DFT results

According to DFT (r2SCAN), RbLiSn2 [Fd-3m] has a calculated density of 3.79 g/cm^3, a formation energy with respect to competing phases of 42 meV/atom and a cohesive energy of the solid of 2.53 eV atom⁻¹. At the r²SCAN+U+rVV10 level, MnC2O4 [P21/c] shows a calculated density of 3.19 g/cm^3 and a formation energy with respect to competing phases of 94 meV/atom. At the r²SCAN+rVV10 level, Ba2ClSb [R-3m, rhombohedral] shows a calculated density of 4.60 g/cm^3, a formation energy with respect to competing phases of 76 meV/atom and a cohesive energy of the solid of 4.07 eV atom⁻¹. At the DFT (r2SCAN) level, BiHf3N [Cmcm, orthorhombic] (ISPIN = 1) shows a calculated density of 13.44 g/cm^3, a cohesive energy of the solid of 6.06 eV atom⁻¹ and a D(EF) of 0.574 per eV per atom. According to DFT (PBEsol), Cs3F6Tl [R-3c, rhombohedral] has a calculated density of 4.89 g/cm^3. At the r²SCAN+rVV10 level, EuNaO4P [P3m1, trigonal] shows a calculated density of 5.09 g/cm^3, a formation energy with respect to competing phases of 16 meV/atom and a cohesive energy of the solid of 5.49 eV atom⁻¹. According to DFT (r2SCAN), As2Fe2Na [I4/mmm, tetragonal] has a calculated density of 4.85 g/cm^3, a formation energy with respect to competing phases of -11 meV/atom, a cohesive energy of the solid of 3.53 eV atom⁻¹ and a D(EF) of 0.15 per eV per atom. According to DFT (PBEsol), CdO6Sb2 [P6_3/mcm, hexagonal] has a calculated density of 6.33 g/cm^3.